Q: What does band alignment (HSE06, as a correction to r²SCAN+rVV10) give for the (0001) trigonal LiCaTeI surface (P3̄m1, no. 164) (against: InP)?
A: The barrier for electrons from InP by HSE06 at the most stable face is 1.30 eV, the barrier for holes from InP by HSE06 at the most stable face is 0.88 eV and the limiting barrier from InP by HSE06 is 0.88 eV.

Task: estimate the band alignment (HSE06, as a correction to r²SCAN+rVV10) result for the (010) surface of CsRbAgNbS4 (C2/c) (against: InP) (remark: about 0.4 eV less on a face of like energy).
Answer: barrier for electrons from InP by HSE06 at the most stable face 2.27 eV

Q: What does band alignment (HSE06, as a correction to r²SCAN+rVV10) give for the (0001) ilmenite-type lithium metaarsenate surface (against: InP)?
A: The barrier for electrons from InP by HSE06 at the most stable face is 2.45 eV, the barrier for holes from InP by HSE06 at the most stable face is 1.99 eV and the limiting barrier from InP by HSE06 is 1.99 eV.

Q: What does band alignment (HSE06, as a correction to r²SCAN+rVV10) give for the (001) orthorhombic Cs₂AgNbS₄ surface (Fddd, no. 70) (against: InP) (remark: about 0.6 eV more on a face of like energy)?
A: The barrier for electrons from InP by HSE06 at the most stable face is 2.18 eV.

Q: What does band alignment (HSE06, as a correction to r²SCAN+rVV10) give for the (110) cubic Cs₂AgYF₆ surface (Fm3̄m, no. 225) (against: InP) (remark: about 1.4 eV more on a face of like energy)?
A: The barrier for electrons from InP by HSE06 at the most stable face is 2.48 eV.

Q: What does band alignment (HSE06, as a correction to r²SCAN+rVV10) give for the (112̄0) LiNbO3-type magnesium metagermanate surface (against: InP)?
A: The barrier for electrons from InP by HSE06 at the most stable face is -0.13 eV, the barrier for holes from InP by HSE06 at the most stable face is 3.39 eV and the limiting barrier from InP by HSE06 is -0.13 eV.

Q: What does band alignment (HSE06, as a correction to r²SCAN+rVV10) give for the (011̄2) trigonal NaAgSc₂O₄ surface (P3̄m1, no. 164) (against: InP)?
A: The barrier for electrons from InP by HSE06 at the most stable face is 2.68 eV, the barrier for holes from InP by HSE06 at the most stable face is 0.11 eV and the limiting barrier from InP by HSE06 is 0.11 eV.